Simulation summary

DFT-PBEsol run on bcc Fe, Cd at a substitutional site finished: local magnetic moment on the solute atom = 0.0 μ_B, difference in total spin moment between the defective and perfect supercells, M(defect) − M(perfect) = -3.6 μ_B
RPBE run on Co (space group Fm-3m), Ag on Co's site finished: local magnetic moment on the solute atom = 0.0 μ_B, difference in total spin moment between the defective and perfect supercells, M(defect) − M(perfect) = -2.1 μ_B